According to r2SCAN meta-GGA, substitutional Ge on the Si site in Pt2ZnSi2 [C2/m] (with 8.33% germanium) has a density of states within about 0.4 eV of the Fermi energy of 0.258 states/eV per atom.
According to r²SCAN-L, neutral C in an interstitial position in Pd2AuIn [P4/mmm] (supercell of 32 atoms) has a density of states within about 0.4 eV of the Fermi energy of 0.336 states/eV per atom.